Calculated properties

Q: What does PBE+D3(BJ) give for AlB$_3$N$_4$ (#25)?
A: The d$_{max}$ from B to its first coordination shell is 1.583 angstrom.